{"compound": "reaction Ru(CH2CHCHCH2)(PhEt)* → Ru(CH2CHCHCH2)* + PhEt* on Ru(0001) precovered with 1.3 PhEt per nm²", "system": "1.59 nm² cell, PhEt: ethylbenzene", "method": "RPBE//rev-vdW-DF2", "remark": "the clean surface was searched harder than the layer; an earlier saddle may be higher", "transition-state destabilization relative to the clean surface, both energies referenced to the gas (positive = less stable) [eV]": 1.09}
{"compound": "decomposition of surface-bound SiH4 to surface-bound SiH3 and H on Mo(110) with 2.9 coadsorbed (CH3)3CN per nm²", "system": "slab area 1.75 × 10⁻¹⁴ cm² per cell", "method": "RPBE//rev-vdW-DF2", "remark": "the clean surface's cell may differ in width; the clean surface's value is doubtful", "transition-state destabilization relative to the clean surface, both energies referenced to the gas (positive = less stable) [eV]": 0.89}